Simulation summary

compound, symmetry, method, remark, result
rhombohedral barium hafnium sulfide (BaHfS3), #167, r2SCAN, -, calculated logarithmic volume derivative of the minimum direct bandgap 2.05 eV; bulk modulus 80.1 GPa
hexagonal GaOPSr, #186, r2SCAN, -, calculated logarithmic volume derivative of the minimum direct bandgap -3.74 eV; bulk modulus 72.0 GPa
orthorhombic zinc nitride fluoride (Zn2NF), #33, r2SCAN, -, calculated logarithmic volume derivative of the minimum direct bandgap -1.00 eV; bulk modulus 38.9 GPa
Aurivillius-phase Bi2La2O12Ti3, -, r2SCAN, -, calculated logarithmic volume derivative of the minimum direct bandgap 0.74 eV; bulk modulus 140 GPa
monoclinic Be3Fe4O12SeSi3, #3, r2SCAN+U, -, calculated logarithmic volume derivative of the minimum direct bandgap 1.15 eV; d ln μ/d ln V of the magnetic moment μ 0.06; bulk modulus 127 GPa
monoclinic Al2As3In, #9, r2SCAN+rVV10, -, calculated logarithmic volume derivative of the minimum direct bandgap -7.22 eV; bulk modulus 71.4 GPa
tetragonal O2SScY, #99, r2SCAN, -, calculated logarithmic volume derivative of the minimum direct bandgap -3.01 eV; bulk modulus 107 GPa
triclinic cupric arsenate (Cu3(AsO4)2), #2, r2SCAN, -, calculated logarithmic volume derivative of the minimum direct bandgap 0.93 eV; d ln μ/d ln V of the magnetic moment μ 0.03; bulk modulus 49.5 GPa
tetragonal AlPd2SbZr2, #122, r2SCAN, -, calculated logarithmic volume derivative of the minimum direct bandgap -1.12 eV; bulk modulus 128 GPa
triclinic AuO6Sm3, #2, r2SCAN, 4f levels left out, calculated logarithmic volume derivative of the minimum direct bandgap -1.66 eV; bulk modulus 136 GPa
rhombohedral Ba2BiLaO6, #148, r2SCAN, -, calculated logarithmic volume derivative of the minimum direct bandgap -7.02 eV; bulk modulus 114 GPa
PbCuAsO4, P-1, r2SCAN, -, calculated logarithmic volume derivative of the minimum direct bandgap -2.03 eV; bulk modulus 24.1 GPa
AlVAsO6, P42nm, r2SCAN+U, -, calculated logarithmic volume derivative of the minimum direct bandgap -0.71 eV; d ln μ/d ln V of the magnetic moment μ 0.50; bulk modulus 248 GPa
orthorhombic Cr5O18Sr9, #36, r2SCAN+U, -, calculated logarithmic volume derivative of the minimum direct bandgap -3.65 eV; d ln μ/d ln V of the magnetic moment μ 0.28; bulk modulus 117 GPa
tetragonal bismuth cobaltate, -, r2SCAN+U, -, calculated logarithmic volume derivative of the minimum direct bandgap 1.24 eV; d ln μ/d ln V of the magnetic moment μ 0.20; bulk modulus 82.6 GPa
orthorhombic CuNaS3Th, #63, r2SCAN, -, calculated logarithmic volume derivative of the minimum direct bandgap 0.56 eV; bulk modulus 34.0 GPa